ordered Si0.5Ge0.5 (R3m, rhombohedral) by DFT-r2SCAN → energy difference ΔE with respect to the P4322 ordered configuration 1.087 meV/atom